amorphous ternary oxide containing indium and zinc in a mole ratio of 1 to 2, O atom (bonded to 2 In and 2 Zn; 2.92 Å from the defect) at an O vacancy (charge 0; the missing O was bonded to 3 Zn; nearest metals Zn at 1.5 Å, Zn at 1.7 Å, Zn at 1.7 Å, Zn at 2.9 Å and Zn at 3.2 Å) by HSE06 on r²SCAN geometries (remark: such values missed their lab check; a learned potential made the glass) → quadrupole coupling C_Q of ¹⁷O 4.69 MHz
amorphous ternary oxide containing indium and zinc in a mole ratio of 2 to 1, O atom (bonded to 3 In and 1 Zn; to 3 In without the defect; 1.71 Å from the defect) at interstitial H (charge +1; as a hydroxyl; nearest metals Zn at 2.3 Å, Zn at 2.4 Å, In at 2.7 Å, Zn at 2.9 Å and In at 2.9 Å) by DFT (r2SCAN) (remark: such values missed their lab check; a learned potential made the glass) → quadrupole coupling C_Q of ¹⁷O -1.34 MHz, field-gradient asymmetry η 0.60
non-crystalline In–Ga–Zn oxide with [In]:[Ga]:[Zn] = 2:3:1, O atom (bonded to 2 In, 1 Ga and 1 Zn at 1.90 to 2.47 Å), quenched sample no. 8, free of defects by DFT (r2SCAN) (remark: such values missed their lab check; a learned potential made the glass) → quadrupole coupling C_Q of ¹⁷O -3.08 MHz, field-gradient asymmetry η 0.82
non-crystalline In–Ga–Zn oxide with [In]:[Ga]:[Zn] = 2:1:3, O atom (bonded to 1 Ga and 3 Zn; 3.04 Å from the defect) at an O vacancy (charge 0; the missing O was bonded to 2 In, 1 Ga and 1 Zn; nearest metals In at 2.3 Å, In at 2.4 Å, Zn at 2.5 Å, Ga at 3.0 Å and Zn at 3.2 Å) by HSE06 on r²SCAN geometries (remark: such values missed their lab check; a learned potential made the glass) → quadrupole coupling C_Q of ¹⁷O -3.48 MHz